At the r²SCAN level, Sc2IrGe2 [C2/m, #12] shows a Sc 3d contribution to N(EF) in states per eV per Sc atom of 0.56, an Ir 5d contribution to N(EF) in states per eV per Ir atom of 0.33, a Ge 4s contribution to N(EF) in states per eV per Ge atom of 0.012 and a Ge 4p contribution to N(EF) in states per eV per Ge atom of 0.20.
At the r²SCAN level, Mn7C3 [Pnma, #62] shows a Mn 3d contribution to N(EF) in states per eV per Mn atom of 0.61 and a C 2p contribution to N(EF) in states per eV per C atom of 0.16.
According to r²SCAN, Sc2SnC [R-3m, #166] has a Sc 3d contribution to N(EF) in states per eV per Sc atom of 0.54, a Sn 5s contribution to N(EF) in states per eV per Sn atom of 0.030, a Sn 5p contribution to N(EF) in states per eV per Sn atom of 0.30 and a C 2p contribution to N(EF) in states per eV per C atom of 0.019.
At the r²SCAN level, Y5MgAl4 [P4/mmm, #123] shows an Y 4d contribution to N(EF) in states per eV per Y atom of 0.62 and an Al 3p contribution to N(EF) in states per eV per Al atom of 0.16.
According to r²SCAN, Hf2Pd3Au4 [C2/m, #12] has a Hf 5d contribution to N(EF) in states per eV per Hf atom of 0.53, a Pd 4d contribution to N(EF) in states per eV per Pd atom of 0.16 and an Au 5d contribution to N(EF) in states per eV per Au atom of 0.052.
At the r²SCAN level, Li2IrPdN [P4/mmm, #123] shows an Ir 5d contribution to N(EF) in states per eV per Ir atom of 0.49, a Pd 4d contribution to N(EF) in states per eV per Pd atom of 0.26 and a N 2p contribution to N(EF) in states per eV per N atom of 0.22.
According to r²SCAN, AuSbAs [P213] has an Au 5d contribution to N(EF) in states per eV per Au atom of 0.22, a Sb 5s contribution to N(EF) in states per eV per Sb atom of 0.081, a Sb 5p contribution to N(EF) in states per eV per Sb atom of 0.45, an As 4s contribution to N(EF) in states per eV per As atom of 0.059 and an As 4p contribution to N(EF) in states per eV per As atom of 0.53.
According to r²SCAN, HfMnAu6 [C2/m, #12] has a Hf 5d contribution to N(EF) in states per eV per Hf atom of 0.83, a Mn 3d contribution to N(EF) in states per eV per Mn atom of 0.25 and an Au 5d contribution to N(EF) in states per eV per Au atom of 0.076.